crystal; space group; system; theory; result
hexagonal LiO; P63/mmc; +1.5% uniaxial strain along [1-100]; TASK; 50th-percentile optical transition energy 12.66 eV
wurtzite-stannite ZnCu2SiS4; -; -; MGGAC; 50th-percentile optical transition energy 6.819 eV
LuSeH; P-6m2; -; HSE06+BSE; 50th-percentile optical transition energy 5.060 eV
AlGaIn2N4; Amm2; ε_[100] = -0.5%, uniaxial; r²SCAN; "50th-percentile optical transition energy 6.686 eV; strain energy per atom 0.215 meV per atom; applied uniaxial stress (σ > 0 for tension) -1.137 GPa"
PbGe3Te4; R3m; -; BEEF-vdW; 50th-percentile optical transition energy 2.277 eV
KBaHgSb; P4/nmm; -; r²SCAN; "50th-percentile optical transition energy 2.170 eV; relative energy E_rel (reference: F-43m ordering) 16.16 meV per atom"
GeHfO3; P4mm; -; LAK; 50th-percentile optical transition energy 6.905 eV
Ba2AgLiTe2F2; P-4m2; +6.75% shear strain between [001] and [100]; r²SCAN; "50th-percentile optical transition energy 5.326 eV; strain energy per atom 10.12 meV per atom; shear stress σ_s 1.925 GPa"
SnPb3Se3Te; Amm2; biaxially strained by -3% in the (001) plane; TASK; 50th-percentile optical transition energy 3.094 eV
W2SrO6; C2/m; -; PBEsol; 50th-percentile optical transition energy 5.560 eV
InSiTe3; P-31m; under +3% shear between [11-20] and [1-100]; rev-vdW-DF2; "50th-percentile optical transition energy 2.683 eV; strain energy per atom 2.122 meV per atom; shear stress σ_s 0.724 GPa"
Ti2HfSiO8; Pmmn; -; PBEsol; 50th-percentile optical transition energy 6.342 eV
TiGeO4; C2/m; ordered C2/m structure with 75% unlike-atom pairs; HSE06; 50th-percentile optical transition energy 8.763 eV
skippenite (Bi2Se2Te); R-3m; ε_[0001] = +2.4%, uniaxial; r2SCAN+D3(BJ); "50th-percentile optical transition energy 2.566 eV; strain energy per atom 1.343 meV per atom; applied uniaxial stress (σ > 0 for tension) 0.592 GPa"
MgPbSrH6; P3m1; -; HSE06+BSE; 50th-percentile optical transition energy 4.118 eV
TiLi2Ag2S4; I-42m; ε_[001] = -2%, uniaxial; r²SCAN; "50th-percentile optical transition energy 4.561 eV; strain energy per atom 0.800 meV per atom; applied uniaxial stress (σ > 0 for tension) -0.595 GPa"